Calculated properties

InMg2 (I4/mmm, tetragonal) was studied in AM05 (remark: doubtful), where its DOS within ~0.2 eV of E_F equals 0.378 states/eV per atom.
Zn6ScMg2 (P6/mmm, hexagonal) was studied in DFT-LDA, where its DOS within ~0.2 eV of E_F equals 0.492 states/eV per atom.
Within HSE, Bi2AuGa (R3m, rhombohedral) (pressure: 3 GPa) is found to have a DOS within ~0.2 eV of E_F of 0.397 states/eV per atom and a Fermi-surface average of v_F of 7.203 10⁵ m/s.
HgHfTe2 (R-3m, rhombohedral) was studied in vdW-DF3-opt1, where its DOS within ~0.2 eV of E_F equals 0.214 states/eV per atom and its Fermi-surface average of v_F equals 5.228 10⁵ m/s.
Within r²SCAN, PtY2P (Amm2, orthorhombic) is found to have a DOS within ~0.2 eV of E_F of 0.393 states/eV per atom, a Fermi-surface average of v_F of 4.619 10⁵ m/s, a free-carrier plasma energy averaged over all directions of 3.518 eV and a ρ_0λ averaged over transport directions of 22.42 10⁻¹⁶ Ω m².
Ga2Mg3Ca3 (P-62m, hexagonal) was studied in r²SCAN, where its DOS within ~0.2 eV of E_F equals 0.487 states/eV per atom.
Ba3CaMg2 (P4/mmm) was studied in SCAN, where its DOS within ~0.2 eV of E_F equals 1.059 states/eV per atom.
HfNbMo2 (P4/mmm) was studied in TPSS, where its DOS within ~0.2 eV of E_F equals 1.143 states/eV per atom and its Fermi-surface average of v_F equals 4.671 10⁵ m/s.